DFT results

Sc6NiP2 [P-62m, No. 189] by r2SCAN meta-GGA → second-order elastic constant C11 166 GPa, second-order elastic constant C12 56.1 GPa, second-order elastic constant C13 63.5 GPa, second-order elastic constant C33 131 GPa, second-order elastic constant C44 65.6 GPa
Li2SmTmSe4 [P2/m, No. 10] by r2SCAN meta-GGA → Sm 5d orbital occupancy per atom 1.9, Tm 5d orbital occupancy per atom 1.8, Se 4p orbital occupancy per atom 4.9, DOS-weighted average of E − E_VBM over occupied Se 4p states -1.87 eV